Simulation summary

Sr2InAs2 (Cmc21), (100) surface, 6.5 Å film by optB88-vdW → work function 2.79 eV
TiMo2Al2, (100)-cut slab, thickness t ≈ 10 Å (ordered-cell indices), Co substitution at the outermost Al sites by BEEF-vdW → work function 4.42 eV
double perovskite Sr2CeIrO6, neutral Vac(Ce) defect, 40-atom simulation cell by GGA-PBEsol (remark: doubtful: differences from other cells or methods may come from unequal k-meshes, smearings or other settings) → largest spin moment on one atom 0.714 μB
CrAsO4 (Pnma) by DSH → largest spin moment on one atom 2.944 μB
MgZnBiSbN4 (No. 7) by MACE-MPA-0+D3(BJ) (machine-learned potential) (remark: doubtful: it relaxed to a cell whose proportions differ from the given one's by over 8%) → volume 14.8 Å³ per atom
MgCd2Se3 (No. 164) by HSEsol → calculated smallest direct gap 1.574 eV
3C-SiC (No. 216), vanadium incorporated on the Si sublattice, x_V = 6.25% by PBEsol+DMFT → largest lasting moment of a d shell in the paramagnet 1.065 μB, largest instantaneous moment of a d shell 1.812 μB
Sc3Zn2Ga (No. 164), (11-20) surface, d_slab = 9.3 Å by r2SCAN meta-GGA → mean distance to the nearest neighbour 2.839 Å, distance between the film's outermost nuclei 7.189 Å, shortest distance between two atoms 2.816 Å
La2WN4 (Fddd), (010) surface, 10.6 Å film by HISS → electron affinity 2.52 eV
ordered Co6Hf0.5Ti0.5Si4 (No. 187) by AM05 (remark: doubtful: it includes the strain energy of another functional's geometry) → energy of mixing from Co6TiSi4 and Co6HfSi4 in the P-6m2 structure 0.251 meV/atom
Ti5Mo3N4 (No. 25), neutral Ti(i) defect, 24-atom simulation cell by r2SCAN meta-GGA → largest shift of a host atom 1.028 Å
Sc3InCr2O12 (No. 38) by DD-r²SCANH → calculated band gap 3.61 eV